First-principles data

* SnPb₅S₅Se (space group Pm), V_Pb⁰ (site 5 of 5), 24-atom supercell, elemental reference states: PET-OMAD-S (machine-learned potential) defect formation enthalpy ΔH_f 1.7 eV
* WNiSi (space group Pnma), (001) surface, 6.9 Å film: HISS density of states N(E) averaged over approximately E_F ± 0.2 eV 0.353 states/eV per atom
* In₄RhCa (space group Pmma): v2-sregTM density of states N(E) averaged over approximately E_F ± 0.4 eV 0.283 states/eV per atom
* In6NP3As2 (space group Pm), Ge substituting for In (site 2 of 6), 1 in 12: r2SCAN+rVV10 substitution energy E_sub 0.6 eV
* nickel diphosphide (NiP₂) (space group Pnnm): GGA-PBEsol density of states N(E) averaged over approximately E_F ± 0.4 eV 0.245 states/eV per atom
* 3R-CuLaO₂, Gd_La, 1 out of 13: GGA-PBEsol unit-cell edge length a 3.806 Å, unit-cell edge length c 16.77 Å, doped-site bond distance d_avg, averaged over the 6 nearest neighbours 2.330 Å, change in average atomic volume -0.887 %
* Pb₃CdSSeTe₂ (space group Fmmm): GGA-PBEsol (remark: doubtful: the cell and its end members may not have kept one structure) excess enthalpy over a mechanical mixture of Pmmm Pb₄SSeTe₂ and Pmmm Cd₄SSeTe₂ -6.913 meV atom⁻¹
* AgPt₄, (101)-oriented slab, slab thickness ca. 10 Å, Miller indices {531} in the underlying cubic lattice, Pd substitution at the outermost Pt positions: HISS computed band gap 0.0 eV
* Ta7Mo, (100) film, about 9 Å thick ({110} on the underlying cubic axes): HSE vacuum work function 4.9 eV
* AuLiS₂ (space group C2/m): PET-OMat-S (machine-learned potential) atomic volume 20 A^3/atom
* RhFeNb₆ (space group Pm-3): HSE density of states N(E) averaged over approximately E_F ± 0.4 eV 0.498 states/eV per atom
* Mo₃Ti₂S₁₀ (space group Cm): rVV10 computed band gap 0.0 eV
* Sc₈As₃Se₄ (space group C2/m), Sn_As (site 2 of 2), 1 out of 6: r²SCAN substitution energy E_sub 2.3 eV
* Co₄Fe₅Si₃ (space group Imm2): SevenNet-0 (machine-learned potential) shear modulus (VRH average) 48.65 GPa, modulus of elasticity (Hill average) 135.4 GPa, max. Γ phonon freq. (computed cell) 360.9 cm^-1, excess enthalpy over a mechanical mixture of Fm-3m Fe₃Si and Fm-3m Co₃Si -56.26 meV atom⁻¹, Poisson's ratio from the Hill-averaged bulk and shear moduli 0.392, longitudinal sound speed in the polycrystalline material 6.033 km s⁻¹
* silver indium selenide (AgInSe₂) (space group Pna2₁), (010) face, film thickness 4.3 Å: HSE EA 3.7 eV
* Sc2GaAlN4 (space group C2/m), (010) surface, 4.6 Å film: HSE surface formation energy 2.9 J m-2
* Ni₃Fe₂Mn(100) (space group C2/m), film thickness 14.9 Å: GGA-PBEsol (remark: doubtful) surface formation energy 3.0 J m-2
* Rh₂CsAs₂ (space group I4/mmm): TM (remark: doubtful: it includes the strain energy of another functional's geometry) formation energy -0.6 eV per atom
* AlZn₂Ba(11-20) (space group R-3m), film thickness 4.4 Å: GAM (remark: doubtful: it includes the strain energy of another functional's geometry) surface formation energy 0.6 J m-2
* OsTe2, (010) film, about 13 Å thick, with Se for the outermost Te: HSE12+SOC EA 4.4 eV
* ordered Cd₀.₅Zn₀.₅O(010) (space group Pna2₁), film thickness 10.3 Å: GGA-PBEsol computed minimum direct band gap 0.692 eV
* IrSb2 (space group P21/c), (010) surface, 6.6 Å film: HSE (remark: doubtful: it includes the strain energy of another functional's geometry) surface formation energy 1.2 J m-2
* HgMnRb₂Cl₆ (space group R-3), V_Cl⁰, 30-atom supercell, elemental reference states: GGA-PBEsol (remark: not the ground state) defect formation enthalpy ΔH_f 1.5 eV
* Sn₃NiRu₂Sc₃, (10-10)-oriented slab, ~13 Å thick, indexed on the ordered crystal's axes, outermost Sc replaced by Lu: GGA-PBEsol density of states N(E) averaged over approximately E_F ± 0.2 eV 0.808 states/eV per atom
* Nb₃TaSeS₁₁ (space group Pm): r2SCAN+D3(BJ) formation energy -1.0 eV per atom
* Pd₆ScSb (space group P4/mmm), Sb_Sc⁰, 32-atom supercell, elemental reference states: N12 (remark: doubtful: it includes the strain energy of another functional's geometry) defect formation enthalpy ΔH_f 1.2 eV
* InBa₃Se₄Cl (space group I4/mcm), V_Ba⁰ (14-fold site), 36-atom host supercell: DD-PBE0 computed widest band gap in the vicinity of the Fermi level 2.830 eV, M_tot per cell 2 Bohr magnetons, maximum local spin moment 0.192 Bohr magnetons
* In₄Lu₂C₃At₆ (space group C2/m): PET-MAD-S 1.6 (machine-learned potential) (remark: doubtful: it includes the strain energy of another functional's geometry) formation energy -0.2 eV per atom
* Al₃GaAs₂P₂ (space group Pm), V_Ga⁰, 32-atom supercell, elemental reference states: GGA-PBEsol (remark: doubtful) defect formation enthalpy ΔH_f 4.4 eV
* CoC₄N₂H₄Cl₂, Si_C in a sheet, 1 out of 8: r2SCAN+rVV10 (remark: doubtful) IP 5.3 eV
* Mg₂SiGeP₂As₂ (space group C2): MGGAC orientationally averaged effective hole mass (harmonic average) 0.374 m0
* SnZnMnO₄ (space group Imma), In_Sn, 1 out of 4: GGA-PBEsol density of states N(E) averaged over approximately E_F ± 0.4 eV 0.204 states/eV per atom, M_tot per cell 0.014 Bohr magnetons, maximum local spin moment 3.902 Bohr magnetons